Simulation summary

| compound | space group | functional | lowest q = 0 optical phonon frequency ν_opt (minus sign if imaginary) [1/cm] |
|---|---|---|---|
| Al3NiCo2 | C2/m | r2SCAN meta-GGA | 167.7 |